Simulation summary

[r2SCAN+rVV10//rev-vdW-DF2] W(CH3C(CH2)(CH3)N)((CH3)3CN)* → W((CH3)3CN)* + CH3C(CH2)(CH3)N* on the W(110) surface (remark: this method puts whole depositions too far uphill; a ligand is bound by another atom than usual; a bond is so stretched that an adsorbate may be little more than its pieces): reaction energy at infinite separation of the adsorbed species = -0.23 eV
[r2SCAN+rVV10] 4H-SiC(0001), with one OH on each top Si atom, O atom (bonded to O and Si of the surface) of reacted atomic O (turned into HO2 (with OH from the slab, on Si)), coverage 1.02 per nm² (remark: an idealized termination; other products may be lower): bond length from adsorbate O to surface O = 1.45 Å, adsorbate–substrate bond distance d(O–Si) = 1.68 Å, z coordinate relative to the highest non-hydrogen atom of the slab without adsorbate = 0.0 Å
[r2SCAN+rVV10] amorphous SiO2, reaction Si-O + HCl → Si-Cl + H-O of one molecule with one Si-O bond, at one 1.63 Å bond picked for a low product, with the attacked Si bonded to 4 O, and the leaving O to 2 Si at an angle of 143° to the bond (remark: not checked against measurements; a learned potential made the glass): pre-reaction complex (PRC) formation energy from the free gas molecule and the empty glass host = -0.47 eV
[r²SCAN] m-Hf0.5Zr0.5O2 (space group P21/c) with substitutional La at 6.25% and Sc at 6.25% of cation sites plus charge-compensating vacancies at 3.12% of O sites, no applied stress, one SQS realization with cell contents Hf14Zr14La2Sc2O62 (remark: not checked against measurements): shortest lattice parameter of the pseudocubic cell = 5.174 Å, intermediate-length cell edge in the pseudocubic setting = 5.221 Å, largest pseudocubic lattice parameter = 5.313 Å
[r2SCAN+rVV10] pristine Cu(111), tricarbonyl(trimethylenemethane)ruthenium adsorbed on a full inhibitor layer of butylphosphonic acid (bound by BuPO3H2 → PC4H10O3* + ½ H2; 5.4 per nm²), 1.48 nm² of surface per supercell (remark: not checked against measurements): molecular adsorption energy (negative if bound) = -0.38 eV
[HSE06 on r2SCAN geometries] a-InGaZnO (In:Ga:Zn = 1:2:1), Ga atom (bonded to 4 O at 1.82 to 1.89 Å), melt-quench model no. 3, without defects (remark: such values missed their lab check; a learned potential made the glass): ⁷¹Ga quadrupolar coupling constant C_Q = 37.3 MHz
[ωB97M(2)//PBE0-D3(BJ)] gas-phase reaction Hf(tBu)(NMe2)3 → HfH(NMe2)3 + Me2C=CH2 (remark: not checked against measurements): HTS − H_reactants at 298 K, single step = 142.6 kJ/mol
[harmonic transition-state theory on optB88-vdW//rev-vdW-DF2] reaction CH3C(CH2)(CH3)NH2* + O* → CH3C(CH)(CH3)NH2* + OH* on the Mo(110) surface (remark: the same calculation in rev-vdW-DF2 missed its lab check on barriers): lg(kf/s⁻¹) at 200 °C, site-normalised, unit coverages = -1.2, lg(kf/s⁻¹) at 300 °C, site-normalised, unit coverages = 1.3, lg(kf/s⁻¹) at 400 °C, site-normalised, unit coverages = 3.0, lg(k_rev/s⁻¹) at 300 °C, site-normalised, unit coverages = 5.7
[r2SCAN+rVV10] fluorinated bixbyite In2O3(111), with 3.4 bridging F per nm², after replacing 0.6 O per nm² by 2 F each, removal of one surface atom as InF3(g), periodic surface cell, 1.78 nm² in area (remark: not checked against measurements; an upper bound): ΔE_removal at the most favorable site found, with any ligands drawn from the surface = 7.71 eV
[rev-vdW-DF2] gaseous Hf(C14H18Si2)(NEt2)2 (C14H18Si2 has SMILES C[Si]1(C)c2ccc[c-]2[Si](C)(C)c2ccc[c-]21), from the crystal with space group P21/c, 4 formula units per primitive cell, hypothetical packing copied from the Zr analogue: total dipole moment = 0.32 D, average length of the Hf–N bonds = 2.096 Å, average length of the Hf–C bonds = 2.563 Å
[r2SCAN-D4/SMD//B3LYP-D4 with 12 explicit outer waters] formation of the [Ir(OH)5(H2O)]⁻ anion by H⁺ release from aqueous [Ir(OH)4(H2O)2] (remark: the same calculation in ωB97M-V/SMD missed its lab check; the method's mean absolute error on like measurements is 2.6 log units): pKa (25 °C) = 4.8
[CCSD(T)//ωB97X-D3(BJ)] gaseous LiH, name: lithium hydride (remark: not checked against measurements): vertical ionization energy = 8.01 eV, IP_ad (cation is a complex of weakly interacting fragments) = 7.66 eV, vertical electron affinity (VEA) = 0.30 eV